Computed values

[r2SCAN+U] nickel technetium oxide NiTc₂O₆ [P4₂/mnm, no. 136]: formation energy = -1.60 eV/atom
[r²SCAN] orthorhombic B19 NiTi: formation energy = -0.38 eV/atom [experimental value: NiTi (CsCl type, Pm-3m): formation enthalpy = -15.9 kcal/mol (298 K)]
[r2SCAN+U] iron scandium fluoride FeScF₈ [Fm3̄m, no. 225]: formation energy = -2.60 eV/atom
[r²SCAN] rubidium sodium copper sulfide RbNaCu₆S₄ [P1̄, no. 2]: formation energy = -0.54 eV/atom